- La2PdSi3 (space group Fmmm): r²SCAN permittivity at 633 nm (ε1) 4.5, permittivity at 633 nm (ε2) 18
- La4Ga2Sn5 (space group P2/m): r²SCAN permittivity at 633 nm (ε1) -0.03, permittivity at 633 nm (ε2) 19
- Ti3VRu2 (space group P4/mmm): r²SCAN permittivity at 633 nm (ε1) 17, permittivity at 633 nm (ε2) 32
- BaYMn2O5 (space group P4/mmm): r2SCAN+U permittivity at 633 nm (ε1) 3.1, permittivity at 633 nm (ε2) 0.16
- ZrNbAs (space group Pmmn): r²SCAN permittivity at 633 nm (ε1) 3.3, permittivity at 633 nm (ε2) 22
- YMnNiC2 (space group I-4m2): r²SCAN permittivity at 633 nm (ε1) 3.2, permittivity at 633 nm (ε2) 18
- TiRhAu (space group Cmcm): r²SCAN permittivity at 633 nm (ε1) 6.8, permittivity at 633 nm (ε2) 31
- CaNi6Cu6 (space group Immm): r²SCAN permittivity at 633 nm (ε1) -6.3, permittivity at 633 nm (ε2) 18
- AgPd3S4 (space group P4_2/m): r²SCAN permittivity at 633 nm (ε1) 11, permittivity at 633 nm (ε2) 13
- DyMo6S8 (space group R-3): r²SCAN permittivity at 633 nm (ε1) 22, permittivity at 633 nm (ε2) 13
- Fe6CoGe (space group R-3m): r²SCAN permittivity at 633 nm (ε1) -3.1, permittivity at 633 nm (ε2) 19
- ordered YGe0.5Si0.5 (space group Pmc2_1): r²SCAN permittivity at 633 nm (ε1) 8.3, permittivity at 633 nm (ε2) 13
- La3Pd2Ga3 (space group P-62m): r²SCAN permittivity at 633 nm (ε1) -9.0, permittivity at 633 nm (ε2) 17
- YNi2Ge (space group Pnma): r²SCAN permittivity at 633 nm (ε1) -2.8, permittivity at 633 nm (ε2) 23
- BaRh2GaAs (space group I4mm): r²SCAN permittivity at 633 nm (ε1) -0.88, permittivity at 633 nm (ε2) 16
- CaMg4Sn3 (space group P4/mmm): r²SCAN permittivity at 633 nm (ε1) 23, permittivity at 633 nm (ε2) 20
- Y4Ge3 (space group I-43d): r²SCAN permittivity at 633 nm (ε1) 4.6, permittivity at 633 nm (ε2) 17
- ScHfSn4 (space group Amm2): r²SCAN permittivity at 633 nm (ε1) 1.2, permittivity at 633 nm (ε2) 27
- NiAl (space group C2/m): r²SCAN permittivity at 633 nm (ε1) -5.0, permittivity at 633 nm (ε2) 14
- ScRhGa2 (space group Cmcm): r²SCAN permittivity at 633 nm (ε1) -3.6, permittivity at 633 nm (ε2) 14
- Y6MgZn5 (space group Immm): r²SCAN permittivity at 633 nm (ε1) 1.3, permittivity at 633 nm (ε2) 18
- ordered BaIn0.5Ga1.5Ge2 (space group P-4m2): r²SCAN permittivity at 633 nm (ε1) 5.5, permittivity at 633 nm (ε2) 23
- TaRhPt4 (space group C2/m): r²SCAN permittivity at 633 nm (ε1) -3.5, permittivity at 633 nm (ε2) 28
- ScRh2P2 (space group I4/mmm): r²SCAN permittivity at 633 nm (ε1) 0.22, permittivity at 633 nm (ε2) 18
- PtPb3Bi (space group P4_2/mnm): r2SCAN+rVV10 permittivity at 633 nm (ε1) -11, permittivity at 633 nm (ε2) 26
- ScRh2Ge2 (space group I4/mmm): r²SCAN permittivity at 633 nm (ε1) 2.0, permittivity at 633 nm (ε2) 18
- Ta3Mo2 (space group I4/mmm): r²SCAN permittivity at 633 nm (ε1) 1.2, permittivity at 633 nm (ε2) 25
- MoNi2Si3 (space group Pmc2_1): r²SCAN permittivity at 633 nm (ε1) 10, permittivity at 633 nm (ε2) 17
- Ba2Pd4BiSb3 (space group P-4m2): r2SCAN+rVV10 permittivity at 633 nm (ε1) -6.0, permittivity at 633 nm (ε2) 7.9
- ordered BaZn2Ga0.5Al1.5 (space group P-4m2): r²SCAN permittivity at 633 nm (ε1) -4.0, permittivity at 633 nm (ε2) 19
- Sc3PdPt2Ga3 (space group P-62m): r²SCAN permittivity at 633 nm (ε1) 8.2, permittivity at 633 nm (ε2) 24
- Rh4Sn3As (space group Pm): r²SCAN permittivity at 633 nm (ε1) 4.3, permittivity at 633 nm (ε2) 20